DFT results

r2SCAN gives the (11-21) surface of BaSi4O9 [P321] a surface energy per unit area of 1.17 J m⁻².